Simulation summary

Within HSE06-D3(BJ)//r²SCAN+rVV10, an inhibitor layer of bis(dimethylamino)dimethylsilane (bound by SiMe2(NMe2)2 + H* → SiC4H12N* + C2H7N) on amorphous Al₂O₃ film surface with an areal OH density of 7.2/nm² (1.11 nm² cell) (remark: r2SCAN+rVV10 missed its lab check on layers' densities and losses; one patch of a glass that a learned potential made; the full layer is bonded otherwise than a lone molecule; the slab has a lower form) is found to have a full-layer coverage, until sites run out or further molecules gain over 0.6 eV less than the first of 1.8 molecules per nm².